Computed values

amorphous gallium-zinc oxide (2:1 Ga:Zn), O atom (bonded to 2 Ga and 2 Zn; to 2 Ga and 1 Zn without the defect; 3.05 Å from the defect) at interstitial H (charge -1; as a hydroxyl; nearest metals Ga at 2.5 Å, Ga at 2.5 Å, Ga at 2.6 Å, Ga at 3.0 Å and Ga at 3.1 Å)
functional: LAK on r2SCAN geometries
remark: such values missed their lab check; a learned potential made the glass; metals trap two of the electrons; includes a lasting rearrangement of the glass
NQCC C_Q for ¹⁷O: 3.06 MHz

amorphous gallium-zinc oxide (5:1 Ga:Zn), O atom (bonded to 2 Ga; 1.32 Å from the defect) at an O vacancy with two H 2.7 and 4.2 Å away (charge +2; as one H on metal and a hydroxyl; the missing O was bonded to 3 Ga; the metals nearest to the vacant site are Ga at 2.0 Å, Ga at 2.1 Å, Ga at 2.4 Å, Ga at 2.8 Å and Ga at 3.4 Å)
functional: LAK on r2SCAN geometries
remark: such values missed their lab check; a learned potential made the glass
NQCC C_Q for ¹⁷O: 4.47 MHz

amorphous indium-gallium oxide (1:5 In:Ga), O atom (bonded to 1 In and 2 Ga; 2.90 Å from the defect) at an O vacancy (charge 0; the missing O was bonded to 1 In and 2 Ga; nearest metals Ga at 1.5 Å, In at 1.8 Å, Ga at 2.3 Å, Ga at 3.2 Å and Ga at 3.4 Å)
functional: LAK on r2SCAN geometries
remark: such values missed their lab check; a learned potential made the glass
NQCC C_Q for ¹⁷O: 4.73 MHz

amorphous multicomponent oxide with In, Ga and Zn cations in a mole ratio of 2:3:1, O atom (bonded to 1 Ga and 3 Zn; 3.09 Å from the defect) at an O vacancy (charge 0; the missing O was bonded to 1 In and 2 Ga; nearest metals In at 1.3 Å, Ga at 1.8 Å, Ga at 2.4 Å, In at 3.3 Å and Zn at 3.5 Å)
functional: LAK on r2SCAN geometries
remark: such values missed their lab check; a learned potential made the glass
NQCC C_Q for ¹⁷O: 3.11 MHz